Simulation summary

Calculations on MoWCl6Br2 [Imm2] with optB86b-vdW (remark: doubtful: it includes the strain energy of another functional's geometry) yield an energy of mixing from WCl3Br and MoCl3Br in the Immm structure of -4.100 meV/atom.